Simulation summary

A B interstitial defect (B_i) in iridium (Ir) (Fm-3m, No. 225) (B2H6 and H2 partial pressures of 1 bar each, compound formation neglected) was studied in PBEsol on rescaled r²SCAN geometries (remark: the same calculation in r2SCAN missed its lab check on heats of solution; beyond the dilute limit, so only a formal value), where its log10 of the solubility in B atoms per host atom (800 °C) equals 0.6. Interstitial B in Co (P63/mmc) (ferromagnetic, under 1 bar each of B2H6 and H2, if no compound forms) was studied in RPBE (remark: this method missed its lab check on heats of solution), where its log10 of the solubility in B atoms per host atom (100 °C) equals -2.4. B trapped at a vacancy in tungsten (W) (Im-3m, No. 229) (equilibrated vacancies, P_B2H6 = P_H2 = 1 bar, provided no compound phase forms) was studied in r2SCAN (remark: not checked against measurements), where its log10 of the solubility in B atoms per host atom (100 °C) equals -31.4, its log10 of the solubility in B atoms per host atom (400 °C) equals -14.5 and its log10 of the solubility in B atoms per host atom (800 °C) equals -6.5. Interstitial B in Pt (Fm-3m) (under 1 bar each of B2H6 and H2, if no compound forms) was studied in r2SCAN (remark: this method missed its lab check on heats of solution; run without spin, though r2SCAN would give the crystal moments; beyond the dilute limit, so only a formal value), where its log10 of the solubility in B atoms per host atom (100 °C) equals 10.7, its log10 of the solubility in B atoms per host atom (400 °C) equals 8.2 and its log10 of the solubility in B atoms per host atom (800 °C) equals 7.2. A B interstitial defect (B_i) in nickel monosilicide (NiSi) (Pnma, No. 62) (B2H6 and H2 partial pressures of 1 bar each, compound formation neglected) was studied in r²SCAN+rVV10 on rescaled r²SCAN geometries (remark: not checked against measurements), where its log10 of the solubility in B atoms per host atom (100 °C) equals -21.3, its log10 of the solubility in B atoms per host atom (400 °C) equals -9.5 and its log10 of the solubility in B atoms per host atom (800 °C) equals -4.0. Within r2SCAN, a B interstitial defect (B_i) in ruthenium metal (Ru) (P6_3/mmc, No. 194) (B2H6 and H2 partial pressures of 1 bar each, compound formation neglected) (remark: this method missed its lab check on heats of solution; beyond the dilute limit, so only a formal value) is found to have a log10 of the solubility in B atoms per host atom (400 °C) of -1.8 and a log10 of the solubility in B atoms per host atom (800 °C) of 0.8.